LaCoNi2 (space group #160)
functional: r²SCAN
principal component of the electric field gradient at the lanthanum site: -11.8 ×10²¹ V/m²
η_Q(La): 0.00
magnitude of C_Q(La): 59.0 MHz
max. NQR freq. (La): 12.6 MHz
principal component of the electric field gradient at the cobalt site: 8.32 ×10²¹ V/m²
η_Q(Co): 0.00

Sc3Ag3Ge2Si (space group P-62m)
functional: r²SCAN
principal component of the electric field gradient at the scandium site: 0.85 ×10²¹ V/m²
η_Q(Sc): 0.75
magnitude of C_Q(Sc): 4.52 MHz
max. NQR freq. (Sc): 0.909 MHz
principal component of the electric field gradient at the silver site: -0.67 ×10²¹ V/m²
η_Q(Ag): 0.80

HfCrZn11 (space group #12)
functional: r²SCAN
principal component of the electric field gradient at the hafnium site: -12.5 ×10²¹ V/m²
η_Q(Hf): 0.37
magnitude of C_Q(Hf): 1019 MHz
max. NQR freq. (Hf): 215 MHz
principal component of the electric field gradient at the chromium site: -1.11 ×10²¹ V/m²
η_Q(Cr): 0.64

Mg3Ni2RhIn3 (space group #189)
functional: r²SCAN
principal component of the electric field gradient at the magnesium site: -1.22 ×10²¹ V/m²
η_Q(Mg): 0.36
magnitude of C_Q(Mg): 5.87 MHz
max. NQR freq. (Mg): 1.72 MHz
principal component of the electric field gradient at the nickel site: 1.53 ×10²¹ V/m²
η_Q(Ni): 0.00

LaPd5Ga7 (space group #44)
functional: r²SCAN
principal component of the electric field gradient at the lanthanum site: 6.19 ×10²¹ V/m²
η_Q(La): 0.88
magnitude of C_Q(La): 30.8 MHz
max. NQR freq. (La): 6.06 MHz

Ni6CuGa3 (space group P21/m)
functional: r²SCAN
principal component of the electric field gradient at the copper site: 1.60 ×10²¹ V/m²
η_Q(Cu): 0.01
magnitude of C_Q(Cu): 8.52 MHz
max. NQR freq. (Cu): 4.26 MHz

Ti2AsTe2 (space group #166)
functional: r2SCAN+rVV10
principal component of the electric field gradient at the titanium site: -1.48 ×10²¹ V/m²
η_Q(Ti): 0.00
magnitude of C_Q(Ti): 8.86 MHz
max. NQR freq. (Ti): 1.90 MHz
principal component of the electric field gradient at the arsenic site: -0.48 ×10²¹ V/m²
η_Q(As): 0.00

Hf4VBi2 (space group #140)
functional: r²SCAN
principal component of the electric field gradient at the hafnium site: 8.88 ×10²¹ V/m²
η_Q(Hf): 0.57
magnitude of C_Q(Hf): 723 MHz
max. NQR freq. (Hf): 150 MHz
principal component of the electric field gradient at the vanadium site: -2.19 ×10²¹ V/m²
η_Q(V): 0.00

Sr2Pt3AgZn4 (space group #115)
functional: r²SCAN
principal component of the electric field gradient at the strontium site: -1.79 ×10²¹ V/m²
η_Q(Sr): 0.89
magnitude of C_Q(Sr): 13.2 MHz
max. NQR freq. (Sr): 2.05 MHz
principal component of the electric field gradient at the silver site: 11.5 ×10²¹ V/m²
η_Q(Ag): 0.00

Co2HfNb4Se12 (space group C2/m)
functional: r2SCAN+rVV10
principal component of the electric field gradient at the cobalt site: -3.35 ×10²¹ V/m²
η_Q(Co): 0.56
magnitude of C_Q(Co): 34.0 MHz
max. NQR freq. (Co): 7.05 MHz
principal component of the electric field gradient at the hafnium site: 34.4 ×10²¹ V/m²
η_Q(Hf): 0.30

SrFe2Si2 (space group #70)
functional: r²SCAN
principal component of the electric field gradient at the strontium site: 5.40 ×10²¹ V/m²
η_Q(Sr): 0.08
magnitude of C_Q(Sr): 39.8 MHz
max. NQR freq. (Sr): 6.64 MHz
principal component of the electric field gradient at the iron site: 6.45 ×10²¹ V/m²
η_Q(Fe): 0.35

SrBi (space group P63/mmc)
functional: r2SCAN+rVV10
principal component of the electric field gradient at the strontium site: -0.93 ×10²¹ V/m²
η_Q(Sr): 0.00
magnitude of C_Q(Sr): 6.85 MHz
max. NQR freq. (Sr): 1.14 MHz
principal component of the electric field gradient at the bismuth site: 107 ×10²¹ V/m²
η_Q(Bi): 0.00

PdTeSe3 (space group #2)
functional: r2SCAN+rVV10
principal component of the electric field gradient at the tellurium site: -95.3 ×10²¹ V/m²
η_Q(Te): 0.17

NaN3 (space group #166)
functional: r²SCAN
principal component of the electric field gradient at the sodium site: 0.188 ×10²¹ V/m²
η_Q(Na): 0.00
magnitude of C_Q(Na): 0.472 MHz
max. NQR freq. (Na): 0.236 MHz

La2MgIr2 (space group #15)
functional: r²SCAN
principal component of the electric field gradient at the lanthanum site: 9.56 ×10²¹ V/m²
η_Q(La): 0.97
magnitude of C_Q(La): 47.6 MHz
max. NQR freq. (La): 9.17 MHz
principal component of the electric field gradient at the magnesium site: -2.74 ×10²¹ V/m²
η_Q(Mg): 0.33

YZrF7 (space group P21)
functional: r²SCAN
principal component of the electric field gradient at the yttrium site: 4.55 ×10²¹ V/m²
η_Q(Y): 0.49
principal component of the electric field gradient at the zirconium site: -2.08 ×10²¹ V/m²
η_Q(Zr): 0.98
magnitude of C_Q(Zr): 8.86 MHz
max. NQR freq. (Zr): 2.35 MHz